At the DFT-r2SCAN level, Sc4S3 (space group Cmmm) shows a colour parameter L* of 80, a CIE a* of 0.00, a yellowness (b*) of 11 and a CIE 1976 a,b chroma of 11.